Calculated properties

AlInZnTe4 [P2/m, No. 10] by HSE06 → calculated band gap 1.11 eV
MoW4O12 [P1, No. 1] by r2SCAN+U → bulk modulus B_0 170 GPa
olivine-type InLiSiO4 by HSE06 → calculated smallest direct gap 5.10 eV
InScS3 [I41/amd, No. 141] by derived from perturbation theory for the dielectric response (r2SCAN) → maximum refractive index n over all polarization directions 2.52, average transverse effective charge of indium 3.36 e
GaMg2AgS4 [I-42m, No. 121] by r2SCAN+rVV10 → G-modulus 20 GPa, Young's modulus E 55 GPa
Ag3Sc2 [I4/mmm, No. 139], wavelength: 633, thickness: 10 by r²SCAN → b* color value (+ yellow, − blue) 0.0, CIE 1976 a,b chroma 1, solar absorptance of a flat surface 46 %, visible light transmittance of a film 10 nm thick 35 %, hyperbolic window width ΔE 0.00 eV, ΔR between polarizations at 633 nm 3 points
Pb3Lu5(10-10) [P63/mcm, No. 193] by r²SCAN → surface energy 1.09 J m-2
lithium orthotitanate(110) [Cmcm, No. 63] by r²SCAN → valence band maximum below the vacuum level 5.41 eV